Simulation summary

At the r²SCAN+rVV10 level, the (100) surface of Sb(N3)Cl4 (space group P21/c) shows a surface formation energy of 0.09 J/m².
At the r²SCAN+rVV10 level, ZrRhCu2 (space group I4/mmm) shows a crystallographic density D_x of 9.32 g/cm^3, a decomposition energy ΔE_d (compound minus competing phases) of 5 meV atom⁻¹, an E_coh per atom of 5.44 eV atom⁻¹ and a Fermi-level density of states of 0.33 per eV per atom.
According to r²SCAN, a (20-21) slab of MoIr3 (space group P63/mmc) has a work function of 5.17 eV.
At the r²SCAN level, a (310) slab of TiMo7 (space group Im-3m) shows a surface formation energy of 3.29 J/m².
According to r²SCAN, ZrFe6Ga6 (space group Immm) has a crystallographic density D_x of 7.75 g/cm^3, a decomposition energy ΔE_d (compound minus competing phases) of -27 meV atom⁻¹, an E_coh per atom of 4.17 eV atom⁻¹ and a Fermi-level density of states of 0.37 per eV per atom.
At the r²SCAN, from the optical spectrum level, ZrMoMn (space group Imma) shows an ω_p,intra of 3.23 eV.
At the r²SCAN+rVV10 level, ordered CuIn0.5Al0.5SeS (space group P1) shows a crystallographic density D_x of 4.84 g/cm^3, a decomposition energy ΔE_d (compound minus competing phases) of 41 meV atom⁻¹ and an E_coh per atom of 3.98 eV atom⁻¹.
At the r²SCAN+rVV10 level, a (001) slab of Cs2Mg3Te4 (space group Ibam) shows a valence band maximum below the vacuum level of 3.23 eV.
According to a thermal average over PBEsol's bands (fitted to HSE06's, with spin-orbit coupling), Ag2WS4 (space group I-42m) has an electron conductivity mass m*_c from the HSE06 band structure of 0.660 m₀.
At the HSE06 level, AlGeO3 (space group R-3) shows a theoretical energy band gap of 1.76 eV.
According to r²SCAN, a (111) slab of IrCu2Ga7 (space group P4/mnc) has a work function of 4.26 eV.
According to r²SCAN, RaMg2(AsO4)2 (space group R-3) has a r2SCAN high-frequency relative permittivity of 2.96.
At the r²SCAN+rVV10 level, Ca3Al2O6 (space group R-3m) shows a net spin moment of 0.00 μ_B/atom.
At the HSE06 level, tetragonal AgGaS2 (carriers: electrons) shows a minimum eigenvalue of the electron effective mass tensor at the HSE06 level of 0.20 m₀, a HSE06 electron effective mass along the heaviest direction of 0.21 m₀, an assured electron density-of-states effective mass (HSE06) of 0.20 m₀, an electron Fermi-surface complexity factor calculated with the HSE06 hybrid functional of 1, an assured electron complexity factor (HSE06) of 1 and a minimum vertical separation between the two lowest conduction bands near the CBM (HSE06) of 1.38 eV.
According to r²SCAN, Ca5CdO6 (space group C2/m) (temperature: 300, grain: 20) has a max. principal κ_L (300 K, BTE, r2SCAN) of 9.20 W/(m·K), an isotope-pure κ_ph at T = 300 K, averaged over directions (BTE, r2SCAN) of 8.10 W/(m·K), a four-phonon (4ph) share of scattering among the phonons responsible for heat transport at 300 K from the Peierls–Boltzmann equation in r2SCAN of 11.0 %, a phonon MFP at 50% of cumulative κ_L at 300 K from the Boltzmann transport equation with r2SCAN of 40.9 nm, a lattice thermal conductivity κ_a at 300 K from r2SCAN BTE calculations of 8.86 W/(m·K) and a κ_L along b at 300 K (r2SCAN, phonon BTE) of 7.05 W/(m·K).
According to an index that was given by hand, Sc3Ti5N8 (space group R-3m) (gap: HSE06) (remark: with an index that was given by hand) has a mask-induced best-focus difference between two pitches of 11.4 nm, a thickness for OD 3 at 193 nm of 59 nm, a dense-line contrast of the mask of 93.9 %, a Re(ñ) of the film at 193 nm of 1.20 and an imaginary part of the film's refractive index at 193 nm of 1.88.